Computed values

When the Li-S pair (LiAl–SN) in wurtzite AlN (space group P63mc, No. 186) (charge +1, spin 1, about Cs symmetry, nucleus: N with 4 Al at 1.87 to 1.90 Å, 2.91 Å from the atom with the most spin, mean of 2 alike) is calculated with HSE06, the isotropic ¹⁴N hyperfine coupling a is 1.06 MHz, the axial ¹⁴N hyperfine coupling b (A∥ = a + 2b) is 0.96 MHz, the quadrupole coupling eQVzz/h of ¹⁴N is 0.07 MHz, the net spin on the atom (in its Voronoi cell) is 0.032 electrons, the net s spin on the atom (in its PAW sphere) is 0.001 electrons and the net p spin on the atom (in its PAW sphere) is 0.024 electrons.
When the F-Zn pair (FN–ZnGa) in wurtzite GaN (space group P63mc, No. 186) (charge 0, spin 1/2, about C1 symmetry, nucleus: N with 4 Ga at 1.94 to 1.96 Å, 1.96 Å from the atom with the most spin, the lower in isotropic coupling's size of 2 such) is calculated with HSE06 (remark: this charge is never the stable one), the isotropic ¹⁴N hyperfine coupling a is 26.1 MHz, the axial ¹⁴N hyperfine coupling b (A∥ = a + 2b) is 2.60 MHz, the quadrupole coupling eQVzz/h of ¹⁴N is -0.19 MHz, the field-gradient asymmetry η is 0.24, the net spin on the atom (in its Voronoi cell) is 0.059 electrons and the net s spin on the atom (in its PAW sphere) is 0.009 electrons.
When Re on Si's site in β-Si3N4 (space group P63/m) (charge 0, spin 1/2, about Cs symmetry, nucleus: N with 2 Si at 1.72 Å and 1 Re at 2.04 Å, 2.04 Å from the atom with the most spin) is calculated with HSE06, the isotropic ¹⁴N hyperfine coupling a is -6.59 MHz, the axial ¹⁴N hyperfine coupling b (A∥ = a + 2b) is 0.91 MHz, the quadrupole coupling eQVzz/h of ¹⁴N is -2.50 MHz, the field-gradient asymmetry η is 0.18, the net spin on the atom (in its Voronoi cell) is 0.032 electrons and the net s spin on the atom (in its PAW sphere) is -0.002 electrons.
When the C-H pair (C_N–H_i) in h-BN (at the measured lattice, charge -1, spin 1/2, about C3v symmetry, nucleus: N with 3 B at 1.43 to 1.45 Å, 3.02 Å from the atom with the most spin, mean of 6 alike) is calculated with PBEsol on HSE06 geometries (remark: this charge is never the stable one), the isotropic ¹⁴N hyperfine coupling a is -1.10 MHz, the axial ¹⁴N hyperfine coupling b (A∥ = a + 2b) is 0.08 MHz, the quadrupole coupling eQVzz/h of ¹⁴N is -0.41 MHz and the net spin on the atom (in its Voronoi cell) is 0.001 electrons.
When the N-N pair (NO–NO) in N2 O1 Si2 (space group Cmc21, No. 36) (charge +1, spin 1/2, about Cs symmetry, nucleus: N with 1 N at 1.37 Å and 2 Si at 1.84 Å, part of the defect, 1.37 Å from the atom with the most spin) is calculated with DD-PBE0 on HSE06 geometries, the isotropic ¹⁴N hyperfine coupling a is 19.5 MHz, the axial ¹⁴N hyperfine coupling b (A∥ = a + 2b) is 21.7 MHz, the quadrupole coupling eQVzz/h of ¹⁴N is 3.78 MHz and the net spin on the atom (in its Voronoi cell) is 0.404 electrons.